Task: estimate the RPA@PBEsol on r²SCAN+rVV10 geometries result for a parallel bilayer of MoSe2 on WSe2 in AbA CaC stacking (sites lettered from the bottom, anions in capitals, strained to a common lattice) (remark: not checked against measurements; sensitive to the layer spacing, which this method didn't relax).
Answer: energy relative to AbA BcB stacking 1.37 meV per unit cell